First-principles data

Q: What does GGA-PBEsol give for aluminum scandium nitride (Al$_2$ScN$_3$) (P3m1) (ε_[1$\bar{1}$00] = +3%, uniaxial)?
A: The conduction-band effective mass is 0.81 mₑ.

Q: What does GGA-PBE give for zirconium titanium oxide (ZrTiO$_4$) (C2/m) (-1.5% (001) biaxial strain)?
A: The conduction-band effective mass is 0.80 mₑ.

Task: estimate the r2SCAN meta-GGA result for sodium hafnium chloride (Na$_2$Hf$_3$Cl$_8$) (R3m).
Answer: volume per atom 22.9 Å³ per atom

Q: What does EAM (force field) give for Pd$_3$Au$_5$ intermetallic (I4/mmm)?
A: The volume per atom is 16.1 Å³ per atom.

Task: estimate the EAM (force field) result for L12 Fe$_3$Pt.
Answer: Hill-averaged shear modulus G$_H$ 36.03 GPa, E$_{VRH}$ 100.5 GPa, elastic stiffness coefficient c$_{11}$ 170.1 GPa, elastic stiffness coefficient c$_{12}$ 153.4 GPa, elastic stiffness coefficient c$_{44}$ 84.19 GPa and isotropic Poisson ratio (VRH) 0.395

Task: estimate the GGA-PBE result for FeWSn2 (P21) (+1.6% biaxial strain in the (010) plane).
Answer: unit-cell parameter a 5.416 Å, unit-cell edge length b 5.053 Å, unit-cell parameter c 5.422 Å, mass density 10.70 g/cc, nearest-neighbor distance averaged over all atoms 2.672 Å and d$_{min}$(W–first shell) 2.773 Å

Task: estimate the GGA-PBEsol result for a two-dimensional structure of bismuth iodide (BiI$_3$).
Answer: unit-cell parameter a 7.576 Å, nearest-neighbor distance averaged over all atoms 3.072 Å and vertical height h between the lowest and highest atoms 3.604 Å

Task: estimate the GGA-PBEsol result for paraelectric LiTaO$_3$.
Answer: computed bandgap 3.33 eV
As measured, LiTaO3 (R3c) has a band gap of 4.7 eV.

Q: What does MACE-MPA-0 (machine-learned potential) give for tetragonal K2SnBr6 (P4/mnc) (-2.4% biaxial strain in the (001) plane)?
A: The volume per atom is 35.1 Å³ per atom.

Q: What does r2SCAN meta-GGA give for CdSiNSb (P3m1)?
A: The volume per atom is 21.2 Å³ per atom.

Q: What does rev-vdW-DF2 give for tin iron niobium oxide (Sn$_2$FeNbO$_6$) (Pmm2) (ε_[010] = +1.6%, uniaxial)?
A: The maximum first-shell Sn–neighbour separation r$_{max}$ is 2.668 Å and the mean ε$_{trans}$ is -0.709 %.

Task: estimate the vdW-DF-cx result for niobium ruthenium oxide (NbRuO$_4$) (P2$_1$/c) (4 GPa).
Answer: magnetic moment per atom 0.01 μB per atom

Task: estimate the PET-OMat-S+D3(BJ) (machine-learned potential) result for magnesium cadmium zinc telluride (MgCd$_2$ZnTe$_4$) (P3m1) (remark: without LO-TO splitting).
Answer: highest optical phonon frequency at Γ 276 1/cm

Q: What does PET-OMat-S (machine-learned potential) give for Ti2Ga6C (Fm-3m)?
A: The ΔH$_f$ is 0.26 eV per atom.

Task: estimate the PET-OMAD-S+D3(BJ) (machine-learned potential) result for CuI (P4/nmm) (+1% uniaxial strain along [110]).
Answer: E$_{strain}$ 0.123 meV/atom and σ$_{uniaxial}$ (tensile > 0) 0.174 GPa

Task: estimate the GGA-PBE result for LaLuO3 (P3m1) (remark: doubtful).
Answer: conduction-band effective mass 1.30 mₑ

Q: What does GGA-PBEsol give for Ir4Ni2Ge3 (Amm2)?
A: The density of electronic states g(E) within roughly 0.2 eV on either side of the Fermi level is 0.752 states/eV per atom.

Task: estimate the GGA-PBEsol result for indium gallium arsenide (InGaAs$_2$) (P3m1) (ε$_{biax}$ = +1.5% in the (11$\bar{2}$0) plane, all other strains zero).
Answer: minimum optical phonon frequency ω$_{min}$ at the Γ point (imaginary modes negative) 47.10 1/cm

Task: estimate the GGA-PBE result for half-Heusler ScPdSb (F$\bar{4}$3m) (ε$_{biax}$ = +2.25% in the (110) plane, all other strains zero) (remark: without LO-TO splitting).
Answer: highest optical phonon frequency at Γ 188 1/cm

Q: What does MACE-MPA-0 (machine-learned potential) give for SiGe (Cm) (1 GPa)?
A: The minimum optical phonon frequency ω$_{min}$ at the Γ point (imaginary modes negative) is 99.62 1/cm.

Q: What does GGA-PBEsol give for strontium hafnium zirconium nitride (Sr$_2$HfZrN$_4$) (C2/m) (ε_[100] = +1.5%, uniaxial)?
A: The maximum first-shell Hf–neighbour separation r$_{max}$ is 2.249 Å and the mean ε$_{trans}$ is -0.272 %.

Task: estimate the WC result for barium chromium antimonide (BaCrSb$_2$) (I4/mmm).
Answer: density of electronic states g(E) within roughly 0.2 eV on either side of the Fermi level 0.725 states/eV per atom and max. atomic spin moment m$_s$ 3.519 Bohr magnetons

Task: estimate the GGA-PBEsol result for a sheet of HfSnS2Se2 (+0.8% biaxial strain in its plane).
Answer: nearest-neighbor distance averaged over all atoms 2.603 Å, vertical height h between the lowest and highest atoms 3.200 Å, d$_{min}$(Hf–first shell) 2.542 Å and maximum first-shell Hf–neighbour separation r$_{max}$ 2.719 Å

Task: estimate the CHGNet 0.3.0 (machine-learned potential) result for CoCu intermetallic (P$\bar{6}$m2).
Answer: volume per atom 11.4 Å³ per atom